Calculated properties

According to DFT (r2SCAN), orthorhombic PdAu2Ga3 (Pmc21) has an interband ε2 (3 eV) of 13 and an interband ε2 (5 eV) of 5.5.